DFT results

formula  space group  theory  calculated electronic band gap [eV]
BaLuCuTeS2  Cmcm  HSE06  1.3